Calculated properties

At the DFT-PBEsol level, Hg3MgSeTe3 [R3m] shows a modulus of rigidity (Hill average) of 13.82 GPa, a Hill-averaged Young's modulus of 37.34 GPa, a second-order elastic constant C11 of 66.80 GPa, a second-order elastic constant C12 of 34.20 GPa, a second-order elastic constant C13 of 27.26 GPa and a second-order elastic constant C33 of 65.04 GPa.
At the DFT-r2SCAN level, NbAs2 [C2/m] (started as C2) shows a modulus of rigidity (Hill average) of 96.90 GPa, a Hill-averaged Young's modulus of 234.6 GPa, an energy relative to the C2/m phase of 0.00 meV/atom, a Poisson's ratio (Hill) of 0.211, a v_L (polycrystal) of 5.982 km s⁻¹ and a shear sound speed (polycrystalline) of 3.622 km s⁻¹.
At the MACE-MPA-0 (machine-learned potential) level, AsNSc2 [R-3m] shows a modulus of rigidity (Hill average) of 60.15 GPa, a Hill-averaged Young's modulus of 156.1 GPa, a second-order elastic constant C11 of 186.9 GPa, a second-order elastic constant C12 of 87.06 GPa, a second-order elastic constant C13 of 100.7 GPa and a second-order elastic constant C33 of 208.2 GPa.
According to MACE-MPA-0+D3(BJ) (machine-learned potential), Ca3LaNP2 [Immm] has a modulus of rigidity (Hill average) of 37.04 GPa, a Hill-averaged Young's modulus of 93.06 GPa, a Poisson's ratio (Hill) of 0.256, a v_L (polycrystal) of 5.742 km s⁻¹, a shear sound speed (polycrystalline) of 3.288 km s⁻¹ and a Debye temperature (elastic) of 381.3 K.
At the MACE-MPA-0 (machine-learned potential) level, AgGaO8Se2 [C2/m] shows a modulus of rigidity (Hill average) of 15.01 GPa, a Hill-averaged Young's modulus of 40.17 GPa, a Poisson's ratio (Hill) of 0.338, a v_L (polycrystal) of 3.797 km s⁻¹, a shear sound speed (polycrystalline) of 1.879 km s⁻¹ and a Debye temperature (elastic) of 254.1 K.
At the DFT (LDA) level, BaCl4Sr [P4/mmm] shows a modulus of rigidity (Hill average) of 15.93 GPa, a Hill-averaged Young's modulus of 43.01 GPa, a second-order elastic constant C11 of 67.96 GPa, a second-order elastic constant C12 of 41.14 GPa and a second-order elastic constant C13 of 33.23 GPa.
At the rev-vdW-DF2 level, As2S2Se [R-3m] shows a modulus of rigidity (Hill average) of 27.97 GPa, a Hill-averaged Young's modulus of 68.51 GPa, a second-order elastic constant C11 of 116.2 GPa, a second-order elastic constant C12 of 33.20 GPa and a second-order elastic constant C13 of 21.02 GPa.
At the PET-OMat-S (machine-learned potential) level, FeNb5 [P4/mmm] shows a modulus of rigidity (Hill average) of 27.75 GPa, a Hill-averaged Young's modulus of 79.26 GPa, a second-order elastic constant C11 of 247.6 GPa, a second-order elastic constant C12 of 156.9 GPa, a second-order elastic constant C13 of 143.7 GPa and a second-order elastic constant C33 of 266.9 GPa.
At the PET-OMAD-S (machine-learned potential) level, Ti2InGa [P4/mmm] shows a modulus of rigidity (Hill average) of 52.17 GPa, a Hill-averaged Young's modulus of 134.9 GPa, a second-order elastic constant C11 of 183.8 GPa, a second-order elastic constant C12 of 62.53 GPa, a second-order elastic constant C13 of 80.98 GPa and a second-order elastic constant C33 of 160.4 GPa.
At the MACE-MPA-0 (machine-learned potential) level, Cu3SSeTl2 [R3m] shows a modulus of rigidity (Hill average) of 9.36 GPa, a Hill-averaged Young's modulus of 24.75 GPa, a second-order elastic constant C11 of 30.71 GPa, a second-order elastic constant C12 of 18.53 GPa, a second-order elastic constant C13 of 17.86 GPa and a second-order elastic constant C33 of 38.93 GPa.
At the SevenNet-l3i5 (machine-learned potential) level, Fe6Ge6Mn [P6/mmm] shows a modulus of rigidity (Hill average) of 50.85 GPa, a Hill-averaged Young's modulus of 135.2 GPa, a second-order elastic constant C11 of 213.4 GPa, a second-order elastic constant C12 of 104.0 GPa, a second-order elastic constant C13 of 72.25 GPa and a second-order elastic constant C33 of 266.7 GPa.
According to MACE-MPA-0 (machine-learned potential), As2CsNa5 [Immm] has a modulus of rigidity (Hill average) of 5.82 GPa, a Hill-averaged Young's modulus of 15.52 GPa, a Poisson's ratio (Hill) of 0.333, a v_L (polycrystal) of 3.080 km s⁻¹, a shear sound speed (polycrystalline) of 1.540 km s⁻¹ and a Debye temperature (elastic) of 159.3 K.
According to DFT-PBEsol, FeRh4Sn2Zn [P4/mmm] (remark: not the ground state) has a modulus of rigidity (Hill average) of 68.82 GPa, a Hill-averaged Young's modulus of 185.1 GPa, a second-order elastic constant C11 of 271.2 GPa, a second-order elastic constant C12 of 143.9 GPa, a second-order elastic constant C13 of 177.9 GPa and a second-order elastic constant C33 of 244.7 GPa.
According to MACE-MPA-0 (machine-learned potential), CoRu7 [P-6m2] has a modulus of rigidity (Hill average) of 192.1 GPa, a Hill-averaged Young's modulus of 480.7 GPa, a second-order elastic constant C11 of 619.6 GPa, a second-order elastic constant C12 of 186.0 GPa, a second-order elastic constant C13 of 176.5 GPa and a second-order elastic constant C33 of 579.3 GPa.
According to MACE-MPA-0+D3(BJ) (machine-learned potential), Bi4Sb2Se3 [P-3m1] has a modulus of rigidity (Hill average) of 15.88 GPa, a Hill-averaged Young's modulus of 42.13 GPa, a second-order elastic constant C11 of 72.72 GPa, a second-order elastic constant C12 of 33.72 GPa, a second-order elastic constant C13 of 31.90 GPa and a second-order elastic constant C33 of 41.59 GPa.
According to PET-OMAD-S+D3(BJ) (machine-learned potential), Cd3Se4TeZn2 [R3m] has a modulus of rigidity (Hill average) of 16.75 GPa, a Hill-averaged Young's modulus of 45.68 GPa, a second-order elastic constant C11 of 78.30 GPa, a second-order elastic constant C12 of 41.42 GPa, a second-order elastic constant C13 of 41.24 GPa and a second-order elastic constant C33 of 101.1 GPa.
According to vdW-DF2, BiHKTl [P3m1] has a modulus of rigidity (Hill average) of 7.47 GPa, a Hill-averaged Young's modulus of 19.05 GPa, a second-order elastic constant C11 of 34.81 GPa, a second-order elastic constant C12 of 16.26 GPa, a second-order elastic constant C13 of 7.28 GPa and a second-order elastic constant C33 of 13.76 GPa.
At the MACE-MPA-0 (machine-learned potential) level, CsPSr [P4/nmm] (cell parameters taken from CsCaP) shows a modulus of rigidity (Hill average) of 13.14 GPa, a Hill-averaged Young's modulus of 35.75 GPa, a second-order elastic constant C11 of 73.70 GPa, a second-order elastic constant C12 of 30.34 GPa, a second-order elastic constant C13 of 31.19 GPa and a second-order elastic constant C33 of 55.08 GPa.
At the PET-OMat-S (machine-learned potential) level, CrCuV2 [P4/mmm] shows a modulus of rigidity (Hill average) of 68.24 GPa, a Hill-averaged Young's modulus of 182.9 GPa, a second-order elastic constant C11 of 300.1 GPa, a second-order elastic constant C12 of 100.7 GPa, a second-order elastic constant C13 of 167.5 GPa and a second-order elastic constant C33 of 244.7 GPa.
At the PET-OMat-S (machine-learned potential) level, Mo3CoPt2Ni2 [Pmmm] shows a modulus of rigidity (Hill average) of 94.95 GPa, a Hill-averaged Young's modulus of 250.9 GPa, a Poisson's ratio (Hill) of 0.321, a v_L (polycrystal) of 5.279 km s⁻¹, a shear sound speed (polycrystalline) of 2.708 km s⁻¹ and a Debye temperature (elastic) of 377.4 K.
According to PET-OMAD-S (machine-learned potential), B5InN3P3 [Cm] has a modulus of rigidity (Hill average) of 79.12 GPa, a Hill-averaged Young's modulus of 196.9 GPa, a Poisson's ratio (Hill) of 0.244, a v_L (polycrystal) of 7.906 km s⁻¹, a shear sound speed (polycrystalline) of 4.598 km s⁻¹ and a Debye temperature (elastic) of 678.2 K.
At the DFT-PBEsol level, Br2ClHRb4 [P2/m] shows a modulus of rigidity (Hill average) of 7.33 GPa, a Hill-averaged Young's modulus of 18.67 GPa, a Poisson's ratio (Hill) of 0.273, a v_L (polycrystal) of 2.744 km s⁻¹ and a shear sound speed (polycrystalline) of 1.534 km s⁻¹.
At the Stillinger-Weber (force field) level, Cd3HgS3Se [Ima2] shows a modulus of rigidity (Hill average) of 34.26 GPa, a Hill-averaged Young's modulus of 86.41 GPa, a highest Γ-point phonon frequency of the simulation cell of 367.4 cm-1, an energy relative to the Amm2 ordering of -3.069 meV/atom, a Poisson's ratio (Hill) of 0.261 and a v_L (polycrystal) of 4.281 km s⁻¹.
According to DFT-r2SCAN, NbGa [Pnma] has a modulus of rigidity (Hill average) of 93.83 GPa, a Hill-averaged Young's modulus of 237.2 GPa, a Poisson's ratio (Hill) of 0.264, a v_L (polycrystal) of 5.987 km s⁻¹, a shear sound speed (polycrystalline) of 3.391 km s⁻¹ and a Debye temperature (elastic) of 440.6 K.
At the EAM (force field) level, Co5Ta4 [I4/mmm] shows a modulus of rigidity (Hill average) of 68.62 GPa, a Hill-averaged Young's modulus of 185.4 GPa, a second-order elastic constant C11 of 315.1 GPa, a second-order elastic constant C12 of 104.5 GPa, a second-order elastic constant C13 of 194.2 GPa and a second-order elastic constant C33 of 256.9 GPa.
At the MACE-MPA-0 (machine-learned potential) level, TiZnCd2In3 [C2/m] shows a modulus of rigidity (Hill average) of 29.27 GPa, a Hill-averaged Young's modulus of 74.92 GPa, a Poisson's ratio (Hill) of 0.280, a v_L (polycrystal) of 3.638 km s⁻¹, a shear sound speed (polycrystalline) of 2.012 km s⁻¹ and a Debye temperature (elastic) of 236.8 K.
At the MACE-MPA-0+D3(BJ) (machine-learned potential) level, Cu2O2SSb2Se [P4mm] shows a modulus of rigidity (Hill average) of 36.79 GPa, a Hill-averaged Young's modulus of 97.63 GPa, a second-order elastic constant C11 of 143.6 GPa, a second-order elastic constant C12 of 89.44 GPa, a second-order elastic constant C13 of 71.07 GPa and a second-order elastic constant C33 of 110.9 GPa.
At the MACE-MPA-0 (machine-learned potential) level, CoScW [Imma] shows a modulus of rigidity (Hill average) of 59.34 GPa, a Hill-averaged Young's modulus of 158.1 GPa, a Poisson's ratio (Hill) of 0.332, a v_L (polycrystal) of 4.851 km s⁻¹, a shear sound speed (polycrystalline) of 2.433 km s⁻¹ and a Debye temperature (elastic) of 323.2 K.
According to vdW-DF, CaH2S2 [P-3m1] (cell parameters taken from SrH2S2) has a modulus of rigidity (Hill average) of 8.28 GPa, a Hill-averaged Young's modulus of 20.37 GPa, a second-order elastic constant C11 of 31.08 GPa, a second-order elastic constant C12 of 12.66 GPa and a second-order elastic constant C13 of 5.10 GPa.
At the DFT-PBEsol level, BeHg2STe2 [I-4m2] shows a modulus of rigidity (Hill average) of 19.68 GPa, a Hill-averaged Young's modulus of 52.51 GPa, a second-order elastic constant C11 of 82.22 GPa, a second-order elastic constant C12 of 29.44 GPa, a second-order elastic constant C13 of 44.61 GPa and a second-order elastic constant C33 of 73.98 GPa.
According to PET-OMat-S (machine-learned potential), Ir2V3 [P4/mmm] has a modulus of rigidity (Hill average) of 101.5 GPa, a Hill-averaged Young's modulus of 267.8 GPa, a second-order elastic constant C11 of 415.0 GPa, a second-order elastic constant C12 of 135.8 GPa, a second-order elastic constant C13 of 196.1 GPa and a second-order elastic constant C33 of 327.8 GPa.
According to SevenNet-0 (machine-learned potential), CdGa4Sb4Se [Cm] has a modulus of rigidity (Hill average) of 14.82 GPa, a Hill-averaged Young's modulus of 39.59 GPa, a Poisson's ratio (Hill) of 0.335, a v_L (polycrystal) of 3.362 km s⁻¹, a shear sound speed (polycrystalline) of 1.674 km s⁻¹ and a Debye temperature (elastic) of 179.9 K.